Calculated properties

When nitrogen-site carbon (C_N) (site 2 of 8) in Ga₇AlN₈ (Cm) (doped with 6.25% carbon) is calculated with PBE, the calculated maximum gap around the Fermi energy is 1.811 eV and the calculated ε(lowest unoccupied) − ε(highest occupied) is 0.000 eV. When KSbS₂ (C2/c) is calculated with MACE-MPA-0 (machine-learned potential), the average volume per atom is 31.3 Å³/atom. We ran PBE on Ta3WN4 (P-6m2) and found that its bulk modulus is 346 GPa. We ran MACE-MPA-0 (machine-learned potential) on CdSnSi₂O₇ (C2) and found that its θD from the mean sound velocity is 507.2 K. When MgGeO3 (C2/m) is calculated with PBE, the conduction-band effective mass is 0.31 m₀. When an isolated sheet of Sn₂GeS₂Se₄ is calculated with PBEsol, the calculated maximum gap around the Fermi energy is 0.350 eV and the calculated ε(lowest unoccupied) − ε(highest occupied) is 0.350 eV. When the (010) surface of InAlB₂Sb₄ (Cm) (6.1 Å slab) is calculated with r²SCAN (remark: doubtful: it includes the strain energy of another functional's geometry), the γ_surf is 0.32 J m-2. We ran r²SCAN on In₃NP₂ (P3m1) and found that its lattice constant a is 3.964 Å and its c is 9.780 Å. When HfZr3Ga2 (Fmm2) is calculated with LDA, the near-Fermi-level density of states (DOS, window half-width ≈ 0.4 eV) is 0.993 states/eV per atom. We ran PBE+D4 on a neutral H interstitial in LiF (I4/mmm) (under +0.5% of biaxial strain in the (001) plane, 32-atom cell) and found that its total spin magnetic moment of the cell is 0.906 μB and its maximum site-projected spin moment is 0.884 μB. When Ga₄TeSe₃ (P3m1) is calculated with r²SCAN (remark: doubtful: it includes the strain energy of another functional's geometry), the formation energy from the elements is -0.61 eV per atom. When AgAl (R3̄m) is calculated with RPBE, the calculated energy band gap is 0.00 eV. When a neutral tantalum vacancy (V_Ta) in TaNb₂N₃ (P6̄m2) (24-atom simulation cell, with respect to the elemental phases) is calculated with PBEsol (remark: doubtful: it includes the strain energy of another functional's geometry), the defect formation energy is 4.29 eV. When CdZnSe2 (P-4m2) is calculated with PBEsol, the lattice constant a is 4.125 Å, the c is 5.921 Å, the theoretical density is 5.534 g/cc, the mean nearest-neighbour distance is 2.501 Å and the mean interatomic distance between selenium and its 4 nearest neighbouring atoms is 2.541 Å. We ran LDA on KMo₂AgC₂ (P6̄m2) (remark: doubtful: the average over energy may be far from the value at the Fermi level itself, and can even change the other way) and found that its near-Fermi-level density of states (DOS, window half-width ≈ 0.4 eV) is 0.656 states/eV per atom. We ran HSE06 on silicon-site antimony (Sb_Si) in ScInSi₂O₇ (C2) (1/6 substitution) and found that its calculated maximum gap around the Fermi energy is 2.599 eV, its calculated ε(lowest unoccupied) − ε(highest occupied) is 1.293 eV, its total spin magnetic moment of the cell is 1 μB and its maximum site-projected spin moment is 0.232 μB. We ran PBE on the (110) surface of Hf2RuNi (P4/mmm) (9.1 Å film) and found that its near-Fermi-level density of states (DOS, window half-width ≈ 0.2 eV) is 0.828 states/eV per atom. When GaAlInP₂As (Cm) is calculated with PBE+D3(BJ) (remark: doubtful: it includes the strain energy of another functional's geometry), the formation energy from the elements is -0.36 eV per atom. When Y2ScAlO6 (R-3) is calculated with MACE-MPA-0 (machine-learned potential), the softest optical mode frequency at q = 0 (negative if unstable) is 114.7 cm^-1. We ran r²SCAN on a (101) film of BaMn2P2 (about 11 Å thick, with As for the outermost P) (remark: doubtful) and found that its electron work function is 3.98 eV. We ran PBEsol on carbon-site phosphorus (P_C) in NbSiC₂ (P4̄m2) (1/16 substitution) and found that its lattice constant a is 3.210 Å, its c is 4.862 Å, its average distance from the dopant site to its 4 nearest neighbors is 2.369 Å and its volume change per atom is 2.418 %. When WMoS₂Se₂ (Pm) is calculated with r²SCAN+D3(BJ), the formation energy from the elements is -0.85 eV per atom. We ran SevenNet-l3i5+D3(BJ) (machine-learned potential) on Mg2SiGeN4 (Pc) and found that its formation energy from the elements is -1.03 eV per atom. We ran CHGNet 0.3.0 (machine-learned potential) on the (010) surface of Mg₃ZnCd₂Te₆ (Cm) (20.4 Å slab) and found that its γ_surf is 0.14 J m-2.